Calculated properties

formula  system  theory  remark  vacuum-level shift upon adsorption (vs. the adsorbate-free surface) [eV]
Si3N4(0001) (β phase, NH2: 6.0 nm⁻², NH: 6.0 nm⁻²)  adsorbed product of the step N-AlMe2* + NH3 → N-AlMe(NH2)* + CH4 (earlier: AlMe3 monomer binds at N-H and loses Me as CH4), coverage 0.67 per nm²  r²SCAN on r²SCAN+rVV10 geometries  the product may have lower forms  0.31
hydroxylated m-HfO2(-111) with terminal and bridging OH coverages of 2.3 and 2.3 nm⁻²  reacted HCl (split into Cl (on Hf) and H (on O)), coverage 0.76 per nm²  r²SCAN on r²SCAN+rVV10 geometries  other products may be lower  0.24
hydroxyl-covered hexagonal La2O3(0001) bearing 10.0 OH groups per square nanometer  adsorbed product of the step O-H* + HfCl4 → O-HfCl3* + HCl, coverage 0.83 per nm²  r²SCAN on r²SCAN+rVV10 geometries  one of several forms of this termination; the surface is metastable, as it has a lower form; the product may have lower forms  1.76
a-SiO2 (4.1 OH/nm²)  adsorbed product of the step O-H* + O-Si(nPr)(OMe)2* → (O)2Si(nPr)(OMe)* + MeOH (earlier: Si(nPr)(OMe)3 binds at O-H and loses OMe as MeOH), coverage 0.69 per nm²  r²SCAN on r²SCAN+rVV10 geometries  one small patch, and a learned potential made the glass; the surface is metastable, as it has a lower form; the product may have lower forms  -0.48
a-Al2O3 (7.2 OH/nm²)  intact adsorbed BH3, coverage 0.90 per nm²  r²SCAN on r²SCAN+rVV10 geometries  one small patch, and a learned potential made the glass; the surface is metastable, as it has a lower form; a bond of the surface opens  0.16
a-InGaZnO4 (6.9 OH/nm²)  intact adsorbed Ru(EtCp)2, coverage 0.86 per nm²  r²SCAN on r²SCAN+rVV10 geometries  one small patch, and a learned potential made the glass; the surface is metastable, as it has a lower form  -0.39
H/Si(110) (1 ML, one H on each top Si)  reacted XeF2 (split into Xe (with no bond to the surface) and 2 × F (on Si)), coverage 0.80 per nm²  r²SCAN on r²SCAN+rVV10 geometries  other products may be lower  0.31
AlN(0001) with 75% NH2 and 25% NH3 on the top-layer Al sites  intact adsorbed AlCl3, coverage 1.00 per nm²  r²SCAN on r²SCAN+rVV10 geometries  the slab has an unscreened polarization field  2.76
adsorbate-free Ge(100) with buckled Ge-Ge dimers in a p(2×2) arrangement  reacted F2 (split into 2 × F (on Ge)), coverage 0.78 per nm²  r²SCAN on r²SCAN+rVV10 geometries  other products may be lower  0.59
(100)-oriented Si0.5Ge0.5 in the 2×1 dimer reconstruction with one chemisorbed H at every dimer atom  intact adsorbed O3, coverage 0.82 per nm²  r²SCAN on r²SCAN+rVV10 geometries  one random arrangement of the alloy; at best metastable, as a reacted form is lower; a bond of the surface opens  0.38
hydroxylated monoclinic ZrO2(-111), with 4.5 bridging OH per nm²  reacted HCl (split into Cl (on Zr) and H (on O)), coverage 0.75 per nm²  r²SCAN on r²SCAN+rVV10 geometries  other products may be lower  0.31
bare (110) face of GaAs  reacted InMe3 (split into C2H6In (on As) and CH3 (on Ga)), coverage 0.74 per nm²  r²SCAN on r²SCAN+rVV10 geometries  other products may be lower  -0.44